gas-phase dissociative ionization e⁻ + AsH2(OiPr) → AsH(OiPr) + H⁺ + 2 e⁻; r2SCAN-D4//ωB97X-D3(BJ) (remark: not checked against measurements); thermodynamic energy threshold E_thr at 0 K 16.44 eV